First-principles data

## adsorbed HI on clean anatase-TiO$_2$(101), coverage 0.86 per nm², intact
r²SCAN+rVV10 results
remark: at best metastable, as a reacted form is lower in r2SCAN+rVV10
min. d(I–Ti), adsorbate I to surface Ti: 3.21 Å
shortest I-H···O hydrogen bond length, from adsorbate H to acceptor O: 1.79 Å
largest change in iodine-hydrogen bond length on adsorption: 0.050 Å

## single-atom I adsorbate on the mixed N+Ti termination of TiN(100)
rev-vdW-DF2 results
minimum bond length from adsorbed-species iodine to surface titanium: 2.79 Å